First-principles data

r2SCAN+rVV10 gives Na2Pt(OH)6 (space group P-3) an O quadrupolar coupling magnitude of 8.01 MHz, a highest ν_NQR(O) of 2.21 MHz, a principal component of the electric field gradient at the hydrogen site of 3.68 ×10²¹ V/m², a H-site field-gradient asymmetry parameter of 0.09, a H quadrupolar coupling magnitude of 0.254 MHz and a highest ν_NQR(H) of 0.196 MHz.